Computed values

At the GW (G₀W₀@PBE) level, ordered Mg0.5Zn0.5O (space group Pmn2_1, #31) shows a calculated E_gap of 3.5 eV. Measurements on Mg0.5Zn0.5O (alloy) find a band gap of 4.5 eV (film).
According to DFT (LDA), rock-salt CsH (space group Fm-3m, #225) has a conduction-band effective mass of 0.41 m_e.
According to DFT (LDA), a sheet of HfPbSe2Te2 has an average DOS within approximately ±0.2 eV of the Fermi level of 0.404 states/eV per atom.
At the SevenNet-l3i5 (machine-learned potential) level, SnAs2Se2Te2 (space group R3m, #160) (remark: doubtful: it includes the strain energy of another functional's geometry) shows an E_f of -0.1 eV atom⁻¹.
At the DFT (LDA) level, NbSeTe (space group P-6m2, #187) shows an average DOS within approximately ±0.2 eV of the Fermi level of 1.075 states/eV per atom.
According to GFN1-xTB (tight binding), ordered Ge0.25Si0.75 (space group R3m, #160) (+1.5% biaxial strain in the (0001) plane) has a lowest zone-centre optic mode frequency (negative when imaginary) of 79.81 cm⁻¹.
According to DFT (LDA), CoCu3 (space group Fm-3m, #225) (remark: doubtful) has an E_f of 0.2 eV atom⁻¹.
At the DFT (r2SCAN) level, TiWCN (space group R3m, #160) shows an average volume per atom of 10 Å3/atom.
At the revPBE level, Co4AgCu3 (space group I4/mmm, #139) (+2.4% uniaxial strain along [001], other dimensions held) shows an average DOS within approximately ±0.2 eV of the Fermi level of 0.928 states/eV per atom, a spin polarization around the Fermi energy of -68.01 % and a largest local magnetic moment (spin contribution) of 1.806 Bohr magnetons.
According to PET-MAD-S 1.6+D3(BJ) (machine-learned potential), TiSiC2 (space group R3m) (+1% biaxial strain in the (0001) plane) has an E_strain of 2.896 meV/atom and a ⟨σ_∥⟩ (tension positive) of 3.998 GPa.
At the DFT (PBEsol) level, TiWO5 (space group Pmn2_1, #31) shows an average volume per atom of 13 Å3/atom.
At the DFT (PBEsol) level, a free-standing 2D crystal of BiTeI (+2% biaxial strain in its plane) shows a lowest zone-centre optic mode frequency (negative when imaginary) of 65.09 cm⁻¹.
At the BLYP level, a free-standing 2D crystal of ordered InSe0.5S0.5 (+2.4% biaxial strain in its plane) (remark: doubtful) shows an electron affinity of 5.2 eV.
At the SCAN level, MnCO3 (space group R-3c, #167) (on the lattice of ZnCO3) shows a calculated E_gap of 2.2 eV.
According to DFT (PBE), FeCoAl2 (space group Fm-3m) has an E_f of -0.5 eV atom⁻¹.
According to DFT (PBEsol), MgTiTa2O8 (space group P2) has a K_0 of 181 GPa.
According to DFT (PBEsol), a free-standing 2D crystal of TiBr3 has an average DOS within approximately ±0.2 eV of the Fermi level of 0.517 states/eV per atom, a spin polarization around the Fermi energy of 99.76 % and a largest local magnetic moment (spin contribution) of 0.776 Bohr magnetons.
At the DFT (r2SCAN) level, In5GaN6 (space group P31m, #157) shows an E_f of -0.2 eV atom⁻¹.
At the HSE06@PBE level, HfSi2N4 (space group R3m, #160) (-3% biaxial strain in the (11-20) plane) shows a calculated smallest direct gap of 3.422 eV.
At the DFT (LDA) level, Mg2TiMnO6 (space group P4/mmm, #123) (remark: not the ground state) shows a ρ of 4.042 g/cm^3, a mean nearest-neighbour distance of 1.970 Å, a cell length a of 3.713 Å, a c-axis lattice parameter of 7.373 Å and an average of the 12 shortest interatomic distances from the Mg site of 2.620 Å.
At the HSE06@PBE level, ordered ZnS0.5Se0.5 (space group P3m1, #156) shows a calculated smallest direct gap of 2.525 eV.
At the MS2 level, HfTaO4 (space group P4/mmm) (remark: doubtful: it includes the strain energy of another functional's geometry) shows an E_f of -3.0 eV atom⁻¹.
According to WC, Mn3AlC (space group Pm-3m) has a magnetic moment per atom of 1.2 Bohr magnetons per atom. When it is measured, the saturation moment per atom is 0.756 μB.
At the DFT (PBE) level, Ti2Si3C5 (space group R3m, #160) (-1.5% biaxial strain in the (0001) plane) (remark: doubtful) shows a conduction-band effective mass of 1.03 m_e.